Simulation summary

[r2SCAN] MoN (space group Pnma), helium trapped by the nitrogen vacancy, He coordinated by 4 Mo and 3 N: d_min(He-Mo) = 1.94 Å, d_min(He-N) = 2.12 Å, He offset from the closest perfect-lattice N position (a vacancy) = 1.06 Å